## UNp4S10 (space group I4/m)
r2SCAN shifted to the HSE06 gap results
calculated onset above band gap: 0.03 eV
onset of direct absorption at 10 per μm: 2.03 eV
direct absorption at 589 nm: 20 per μm
efficiency of an ideal solar cell 0.5 μm thick by direct absorption: 22.6 %